Calculated properties

Task: estimate the transition-state theory on PBEsol with r²SCAN+rVV10's prefactor result for an isolated Cu adatom at an Mg-alloyed close-packed step edge on Cu(100) (Mg in alternate edge sites) (remark: the same calculation in r2SCAN+rVV10 missed its lab check on barriers; the adatom is metastable, as it's lower once it enters or rearranges the surface; the added element's arrangement is assumed; the prefactor is assumed, and may be tenfold off).
Answer: exchange rate per path for step descent at 25 °C 1.2e+09 s⁻¹, exchange rate per path for step descent at 100 °C 5.9e+09 s⁻¹, exchange rate per path for step descent at 250 °C 3.7e+10 s⁻¹ and exchange rate per path for step descent at 400 °C 1e+11 s⁻¹